Computed values

RaIrPtO6 (space group P-31c); GAM (remark: doubtful); total-energy difference E − E(ordered P312): 0.028 meV atom⁻¹
Sr3Sc2HfO9 (space group P-3m1); SevenNet-0 (machine-learned potential); E_f: -3.01 eV atom⁻¹
cadmium hafnium tin oxide Cd4Hf3SnO12 (space group P-1, triclinic), -3% strain applied along the [001] axis; HSE06; calculated bandgap energy: 3.80 eV
Ni2AgAl4 intermetallic (space group R3m, rhombohedral), lattice parameters set to Ni2CuAl4 values; BEEF-vdW; calculated bandgap energy: 0.00 eV